{"formula": "Nb3CrAl2Ge2", "sg": "#156", "xc": "PBEsol+SOC", "remark": "not the ground state", "mean density of states in a window of roughly ±0.2 eV centred on EF [states/eV per atom]": 0.740, "maximum site-projected spin moment [μB]": 1.359, "largest magnitude of the atomic orbital moment μL [μB]": 0.002}
{"formula": "LaIr2Zn2", "sg": "I4/mmm", "xc": "PBEsol+SOC", "mean density of states in a window of roughly ±0.2 eV centred on EF [states/eV per atom]": 0.498}
{"formula": "B2 PdCu", "sg": "#221", "xc": "DFT-PBEsol", "mean density of states in a window of roughly ±0.2 eV centred on EF [states/eV per atom]": 0.994, "mean carrier speed at the Fermi energy [10⁵ m/s]": 3.015}
{"formula": "NpPd2Ge2", "sg": "#139", "xc": "DFT-PBEsol", "mean density of states in a window of roughly ±0.2 eV centred on EF [states/eV per atom]": 1.862, "electron spin polarization in an energy window around EF [%]": 59.92, "maximum site-projected spin moment [μB]": 3.589}